{"compound": "scandium sesquiselenide", "space_group": "P2_1/m, No. 11", "method": "LDA", "E_form [eV per atom]": -1.72}
{"compound": "Ca2RhPdGa", "space_group": "Imm2, No. 44", "method": "r2SCAN", "E_form [eV per atom]": -0.73}
{"compound": "H2Ba2SOI2", "space_group": "Cm, No. 8", "method": "r2SCAN+rVV10", "E_form [eV per atom]": -1.86}
{"compound": "TaNbAu3", "space_group": "Cmcm, No. 63", "method": "LDA", "remark": "doubtful: it includes the strain energy of another functional's geometry", "E_form [eV per atom]": -0.12}
{"compound": "TiMoCu", "space_group": "P4/nmm, No. 129", "method": "LDA", "remark": "doubtful: it includes the strain energy of another functional's geometry", "E_form [eV per atom]": -0.16}
{"compound": "Rb3Li2I5", "space_group": "Immm", "method": "r2SCAN+D3(BJ)-ATM", "E_form [eV per atom]": -1.77}
{"compound": "ZrTiGeS6", "space_group": "P3m1, No. 156", "method": "PBEsol", "remark": "doubtful: it includes the strain energy of another functional's geometry", "E_form [eV per atom]": -1.09}
{"compound": "Ti2PtRhCu2Al2", "space_group": "P-4m2, No. 115", "method": "LDA", "remark": "doubtful: it includes the strain energy of another functional's geometry", "E_form [eV per atom]": -0.70}
{"compound": "HfZrIn", "space_group": "P63/mmc", "method": "revTPSS", "remark": "doubtful: it includes the strain energy of another functional's geometry", "E_form [eV per atom]": -0.24}
{"compound": "Ti3InO", "space_group": "Cmmm, No. 65", "method": "MACE-MPA-0 (machine-learned potential)", "E_form [eV per atom]": -1.14}
{"compound": "MgCu2SbS4", "space_group": "I-42m, No. 121", "method": "PET-OMat-S (machine-learned potential)", "E_form [eV per atom]": -0.46}
{"compound": "Mg2Li", "space_group": "C2/c", "method": "LDA", "E_form [eV per atom]": -0.04}